{"formula": "orthorhombic In2Ga3AlSb6", "sg": "Pmm2", "case": "under biaxial strain of -1.2% in the (100) plane", "xc": "PET-MAD-S 1.6 (machine-learned potential)", "energy relative to the unstrained cell [meV/atom]": 2.669, "mean in-plane stress, positive in tension [GPa]": -1.169}
{"formula": "rhombohedral B2NP", "sg": "R3m", "case": "biaxially strained by +2% in the (0001) plane, cell otherwise fixed", "xc": "GFN1-xTB (tight binding)", "energy relative to the unstrained cell [meV/atom]": 10.82, "mean in-plane stress, positive in tension [GPa]": 9.547}
{"formula": "ZrVC2", "sg": "P4/mmm", "case": "+3% biaxial strain in the (001) plane", "xc": "PET-OMat-S (machine-learned potential)", "energy relative to the unstrained cell [meV/atom]": 30.97, "mean in-plane stress, positive in tension [GPa]": 13.82}
{"formula": "tetragonal potassium hexachlorostannate(IV)", "case": "biaxially strained by +3.6% in the (001) plane, cell otherwise fixed", "xc": "PET-OMAD-S (machine-learned potential)", "energy relative to the unstrained cell [meV/atom]": 4.722, "mean in-plane stress, positive in tension [GPa]": 0.659}
{"formula": "orthorhombic Zn7SSe6", "sg": "Imm2", "case": "uniaxial strain ε = -1.2% along [100]", "xc": "PBEsol", "energy relative to the unstrained cell [meV/atom]": 0.840, "uniaxial stress, positive in tension [GPa]": -0.966}
{"formula": "ReO3-type tungsten(VI) oxide", "case": "uniaxial strain ∥ [110]: -3%, transverse dimensions constant", "xc": "MACE-MPA-0 (machine-learned potential)", "energy relative to the unstrained cell [meV/atom]": 14.80, "uniaxial stress, positive in tension [GPa]": -11.18}
{"formula": "Ba2OS", "sg": "R-3m", "case": "+1% biaxial strain in the (0001) plane", "xc": "LDA", "energy relative to the unstrained cell [meV/atom]": 1.412, "mean in-plane stress, positive in tension [GPa]": 0.976}
{"formula": "hexagonal Ru6Ge2Si", "sg": "P-6", "case": "under biaxial strain of -0.5% in the (0001) plane", "xc": "PET-OMAD-S (machine-learned potential)", "energy relative to the unstrained cell [meV/atom]": 0.879, "mean in-plane stress, positive in tension [GPa]": -2.065}
{"formula": "tetragonal MgZn3O4", "sg": "I-42m", "case": "under biaxial strain of -1.5% in the (001) plane", "xc": "rigid-ion Morse (force field)", "energy relative to the unstrained cell [meV/atom]": 1.346, "mean in-plane stress, positive in tension [GPa]": -1.268}
{"formula": "Al2AsSb", "sg": "R3m", "case": "+2.4% biaxial strain in the (10-10) plane", "xc": "PBE", "energy relative to the unstrained cell [meV/atom]": 10.91, "mean in-plane stress, positive in tension [GPa]": 2.640}
{"formula": "hexagonal Ti2Co2GeSi", "sg": "P-6", "case": "uniaxial strain ε = +1.5% along [0001]", "xc": "PET-OMat-S (machine-learned potential)", "energy relative to the unstrained cell [meV/atom]": 1.490, "uniaxial stress, positive in tension [GPa]": 2.379}
{"formula": "Ba2ScGaO4F2", "sg": "I4/mmm", "case": "-1% biaxial strain in the (110) plane", "xc": "MACE-MPA-0 (machine-learned potential)", "energy relative to the unstrained cell [meV/atom]": 1.439, "mean in-plane stress, positive in tension [GPa]": -1.652}
{"formula": "beta-cristobalite silicon dioxide", "sg": "Fd-3m", "case": "uniaxial strain ε = +1.2% along [001]", "xc": "Vashishta (force field)", "energy relative to the unstrained cell [meV/atom]": 0.366, "uniaxial stress, positive in tension [GPa]": 0.563}
{"formula": "anatase-type zirconium dioxide", "case": "under biaxial strain of -1.5% in the (001) plane", "xc": "PBEsol", "energy relative to the unstrained cell [meV/atom]": 5.272, "mean in-plane stress, positive in tension [GPa]": -3.785}
{"formula": "α-silver aluminum oxide", "case": "uniaxial strain ε = -3.6% along [0001]", "xc": "PET-OMat-S (machine-learned potential)", "energy relative to the unstrained cell [meV/atom]": 20.65, "uniaxial stress, positive in tension [GPa]": -16.69}
{"formula": "rhombohedral Ti2NbVN4", "sg": "R3m", "case": "under biaxial strain of +3% in the (10-10) plane", "xc": "GFN1-xTB (tight binding)", "energy relative to the unstrained cell [meV/atom]": 15.63, "mean in-plane stress, positive in tension [GPa]": 9.190}